Formula, Symmetry, Case, Functional, Result
VHfS4, I-4, spins alternating (101) planes, HSE12s, magnetic moment per atom 0.0 μB per atom
ZnRhTe, F-43m, biaxially strained by -2.4% in the (110) plane, vdW-DF2, electronic DOS in a window of about ±0.2 eV centered on the Fermi energy 0.595 states/eV per atom; average v_F 5.011 10⁵ m/s; E_strain 5.314 meV/atom; mean in-plane normal stress in the tension-positive convention -1.645 GPa